DFT results

r2SCAN+rVV10 predicts that a Pca2_1 HfO2 (111) slab in vacuum (6 cation layers) (polar axis c, with 1 × (OH⁻ added on the positive face and H⁺ added on the negative face), doped with 1 Ti for Hf per 45 Å² cell, dopants in the outermost cation layer at the polarization's positive face) (remark: not checked against measurements) has an energy of solution of rutile TiO2 with formation of monoclinic HfO2 of 0.002 eV per Ti. PBEsol on r2SCAN+rVV10 geometries gives an m-Hf0.5Zr0.5O2 (-111) slab in vacuum (P21/c, 6 cation layers) (Hf and Zr in alternate planes, with 2 H2O taken up on each face, doped with 1 Ti for Hf per 44 Å² cell, dopants in the middle layers) (remark: not checked against measurements) an energy of solution of rutile TiO2 with formation of monoclinic HfO2 of 0.303 eV per Ti.